{"formula": "monoclinic HfO2", "case": "Y(Hf)–Ti(Hf) pair, charge 0, spin 1/2, about C1 symmetry, nucleus: O with 3 Hf at 2.05 to 2.13 Å, 2.72 Å from the atom with the most spin", "xc": "r²SCAN on HSE06 geometries", "remark": "a lower, rearranged state exists; in a test radical the isotropic part was over 25% off the all-electron value", "isotropic ¹⁷O hyperfine coupling a [MHz]": -5.62, "axial ¹⁷O hyperfine coupling b (A∥ = a + 2b) [MHz]": -5.61}
{"formula": "α-Al2O3", "case": "Si(Al)–Ca(Al) pair, charge +2, spin 1, about C1 symmetry, nucleus: O with 3 Al at 1.86 to 1.94 Å, 1 O at 2.13 Å and 1 Ca at 2.14 Å, 5.82 Å from the atom with the most spin", "xc": "r²SCAN on HSE06 geometries", "remark": "in a test radical the isotropic part was over 25% off the all-electron value", "isotropic ¹⁷O hyperfine coupling a [MHz]": -41.2, "axial ¹⁷O hyperfine coupling b (A∥ = a + 2b) [MHz]": -33.9}
{"formula": "monoclinic ZrO2", "sg": "P2_1/c", "case": "La(Zr)–Ga(Zr) pair, charge -1, spin 1/2, about C1 symmetry, nucleus: O with 3 Zr at 2.06 to 2.14 Å, 2.71 Å from the atom with the most spin", "xc": "PBEsol on HSE06 geometries", "remark": "this charge is never the stable one", "isotropic ¹⁷O hyperfine coupling a [MHz]": -3.81, "axial ¹⁷O hyperfine coupling b (A∥ = a + 2b) [MHz]": -4.71, "quadrupole coupling eQVzz/h of ¹⁷O [MHz]": -0.35, "net spin on the atom (in its Voronoi cell) [electrons]": 0.029}
{"formula": "quartz (SiO2)", "sg": "P3_221", "case": "Ga(Si)–Al(Si) pair, charge -1, spin 1/2, about C1 symmetry, nucleus: O with 1 Si at 1.58 Å and 1 Al at 1.71 Å, 2.71 Å from the atom with the most spin", "xc": "DD-PBE0 on HSE06 geometries", "isotropic ¹⁷O hyperfine coupling a [MHz]": -8.36, "axial ¹⁷O hyperfine coupling b (A∥ = a + 2b) [MHz]": -4.08, "quadrupole coupling eQVzz/h of ¹⁷O [MHz]": -3.68, "net spin on the atom (in its Voronoi cell) [electrons]": 0.020}
{"formula": "rock-salt MgO", "case": "V(Mg)–Sc(Mg) pair, charge 0, spin 1/2, about Cs symmetry, nucleus: O with 5 Mg at 2.00 to 2.06 Å, 3.06 Å from the atom with the most spin", "xc": "HSE", "remark": "HSE06, which gave the structure, may spread the hole too far", "isotropic ¹⁷O hyperfine coupling a [MHz]": -3.47, "axial ¹⁷O hyperfine coupling b (A∥ = a + 2b) [MHz]": -6.02, "quadrupole coupling eQVzz/h of ¹⁷O [MHz]": 1.09, "field-gradient asymmetry η": 0.56, "net spin on the atom (in its Voronoi cell) [electrons]": 0.034, "net s spin on the atom (in its PAW sphere) [electrons]": 0.001}
{"formula": "ZrHfO4", "sg": "Pc", "case": "V(O)–Ga(Hf) pair, polar orthorhombic phase, Hf and Zr in alternate (001) planes, charge 0, spin 1/2, on the O site with 2 Hf and 1 Zr at a mean 2.11 Å, about C1 symmetry, nucleus: O with 1 Hf at 2.03 Å and 2 Zr at 2.04 to 2.13 Å, 2.75 Å from the atom with the most spin", "xc": "HSE", "remark": "this charge is never the stable one", "isotropic ¹⁷O hyperfine coupling a [MHz]": -23.3, "axial ¹⁷O hyperfine coupling b (A∥ = a + 2b) [MHz]": -3.39, "quadrupole coupling eQVzz/h of ¹⁷O [MHz]": -1.02, "field-gradient asymmetry η": 0.65, "net spin on the atom (in its Voronoi cell) [electrons]": 0.042, "net s spin on the atom (in its PAW sphere) [electrons]": 0.003}
{"formula": "rutile GeO2", "case": "Fe(Ge) center, charge -1, spin 5/2, about D2h symmetry, nucleus: O with 3 Ge at 1.87 to 1.90 Å, 4.44 Å from the atom with the most spin, mean of 8 alike", "xc": "DD-PBE0 on HSE06 geometries", "isotropic ¹⁷O hyperfine coupling a [MHz]": -0.37, "axial ¹⁷O hyperfine coupling b (A∥ = a + 2b) [MHz]": -0.23, "quadrupole coupling eQVzz/h of ¹⁷O [MHz]": 8.06, "net spin on the atom (in its Voronoi cell) [electrons]": 0.003}
{"formula": "zincite (ZnO)", "case": "Rh(Zn) center, charge +1, spin 1, about C3v symmetry, nucleus: O with 4 Zn at 1.96 to 1.98 Å, 4.97 Å from the atom with the most spin, mean of 6 alike", "xc": "PBEsol on HSE06 geometries", "isotropic ¹⁷O hyperfine coupling a [MHz]": -2.56, "axial ¹⁷O hyperfine coupling b (A∥ = a + 2b) [MHz]": -0.67, "quadrupole coupling eQVzz/h of ¹⁷O [MHz]": -0.24, "net spin on the atom (in its Voronoi cell) [electrons]": 0.008}
{"formula": "bixbyite In2O3", "case": "Te(O) center, charge +1, spin 1/2, about C1 symmetry, nucleus: O with 4 In at 2.14 to 2.28 Å, 3.36 Å from the atom with the most spin", "xc": "PBEsol on HSE06 geometries", "remark": "this charge is never the stable one", "isotropic ¹⁷O hyperfine coupling a [MHz]": -45.0, "axial ¹⁷O hyperfine coupling b (A∥ = a + 2b) [MHz]": -7.85, "quadrupole coupling eQVzz/h of ¹⁷O [MHz]": -2.20, "net spin on the atom (in its Voronoi cell) [electrons]": 0.060}
{"formula": "rutile SnO2", "sg": "P4_2/mnm", "case": "Rh(Sn) center, charge +1, spin 1, about D2h symmetry, nucleus: O with 1 Rh at 1.95 Å and 2 Sn at 2.14 Å, 1.95 Å from the atom with the most spin, mean of 2 alike", "xc": "PBEsol on HSE06 geometries", "isotropic ¹⁷O hyperfine coupling a [MHz]": -2.30, "axial ¹⁷O hyperfine coupling b (A∥ = a + 2b) [MHz]": -9.32, "net spin on the atom (in its Voronoi cell) [electrons]": 0.159}
{"formula": "hexagonal La2O3", "sg": "P-3m1", "case": "Y on La's site next to a vacancy of O, charge +1, spin 1/2, on the O site with 6 La at a mean 2.73 Å, about Cs symmetry, nucleus: O with 1 Y at 2.26 Å and 3 La at 2.37 to 2.50 Å, 3.65 Å from the atom with the most spin, mean of 2 alike", "xc": "DD-PBE0 on HSE06 geometries", "isotropic ¹⁷O hyperfine coupling a [MHz]": -5.65, "axial ¹⁷O hyperfine coupling b (A∥ = a + 2b) [MHz]": -1.64, "quadrupole coupling eQVzz/h of ¹⁷O [MHz]": -0.81, "net spin on the atom (in its Voronoi cell) [electrons]": 0.045}
{"formula": "bixbyite Y2O3", "case": "V(Y)–V(O) pair, charge -2, spin 1/2, on the Y site with 6 O at a mean 2.28 Å, about C1 symmetry, nucleus: O with 4 Y at 2.22 to 2.34 Å, 4.29 Å from the atom with the most spin", "xc": "HSE", "isotropic ¹⁷O hyperfine coupling a [MHz]": -10.8, "axial ¹⁷O hyperfine coupling b (A∥ = a + 2b) [MHz]": -2.46, "net spin on the atom (in its Voronoi cell) [electrons]": 0.047, "net s spin on the atom (in its PAW sphere) [electrons]": 0.001, "net p spin on the atom (in its PAW sphere) [electrons]": 0.011}